First-principles data

GGA-PBEsol predicts that monoclinic GaPtS [P2₁] has a bulk modulus K of 133 GPa.

LDA gives a P_Sn center in orthorhombic calcium orthostannate [Pbam] (site fraction 1/4) (remark: doubtful: it includes the strain energy of another functional's geometry) a substitution energy of 0.76 eV.

r²SCAN gives the (11-20) facet of rhombohedral AgNiF₂ [R-3m] (4.4-Å-thick slab) an E_vac − EF of 3.59 eV.

GGA-PBEsol predicts that a C_Ge center in orthorhombic SnGeSi₆ [Amm2] (site fraction 1/4) has a substitution energy of 1.79 eV.

GGA-PBEsol predicts that monoclinic CdSiPAs [Cc] has a transverse sound velocity vt of the polycrystalline aggregate of 2.803 km/s and a Debye temperature from elastic constants of 331.2 K.

HSE gives tetragonal Ga₂InTe₄ [I-4] a density of states within about 0.4 eV of the Fermi energy of 0.445 states/eV per atom.

HSE predicts that the (100) facet of orthorhombic uranium borocarbide [Cmcm] (3.6-Å-thick slab) (remark: doubtful: it includes the strain energy of another functional's geometry) has an E_surf of 2.62 J/m².

GGA-PBEsol gives Ir4Co6NiPtAl4 [Fmmm] an E_form of -0.30 eV per atom.

r²SCAN gives orthorhombic Ca₂GeS₄ [Fddd] an E_form of -1.58 eV per atom.

PET-OMat-S (machine-learned potential) gives the (010) surface of VW4Si10 [Fmmm] (7.8 Å film) an E_surf of 2.25 J/m².

HISS predicts that the (100) facet of monoclinic TcSrO₃ [C2/m] (18.2-Å-thick slab) has a theoretical minimum direct band gap of 2.083 eV.

r²SCAN predicts that monoclinic Ga₂Al₂NPAs₂ [C2] has a bulk modulus K of 98 GPa.

HSEsol gives the (101) surface of TaNb4Si3 [I4/mcm] (9.0 Å film) (remark: doubtful: it includes the strain energy of another functional's geometry) an E_surf of 2.53 J/m².

mBEEF predicts that a Ta_Sn center in NiAs-type SnAu (site fraction 1/16) has a density of states within about 0.4 eV of the Fermi energy of 0.389 states/eV per atom.

vdW-DF-cx predicts that a (100) film of Sc2Co2Zn (about 10 Å thick (on the ordered crystal's own axes), with Ni for the outermost Co) has an E_vac − EF of 3.15 eV.

vdW-DF2 gives the (11-20) facet of rhombohedral LuLiTe₂ [R-3m] (10.5-Å-thick slab) a theoretical bandgap of 0.97 eV.